DFT results

Formula	Case	Method	Net number of unpaired spins (1 Å apart)	Net number of unpaired spins (1.1 Å apart)	Net number of unpaired spins (1.2 Å apart)	Net number of unpaired spins (1.3 Å apart)	Net number of unpaired spins (1.4 Å apart)	Net number of unpaired spins (1.5 Å apart)
Ta + Pb system (two neutral atoms in free space)	for the lowest-energy unrestricted determinant found	scalar-relativistic r2SCAN	1	1	3	3	3	3